Compound, System, Method, Remark, Difference in gas-referenced transition-state energy between the covered and clean surfaces (covered − clean) [eV]
surface reaction CH₃CH₂OH* → CH₃CH₂O* + H* over Rh(111) in the presence of 1.9 adsorbed acac groups per nm², "1.57 nm² cell, acac: acetylacetonate", r2SCAN+rVV10//rev-vdW-DF2, "the same calculation in rev-vdW-DF2 missed its lab check on clean surfaces' barriers; the barrier may be too high, as the path starts above the reactants' lowest state; the slab's lower magnetic state isn't used; the clean surface's cell may differ in width", 0.04
reaction CH₃CH₂I* → C₂H₅* + I* on Ru(0001) precovered with 2.9 TMM per nm², "1.02 nm² cell, tmm: trimethylenemethane", r2SCAN+rVV10//rev-vdW-DF2, the same calculation in rev-vdW-DF2 missed its lab check on clean surfaces' barriers; it binds differently on the clean surface, 1.80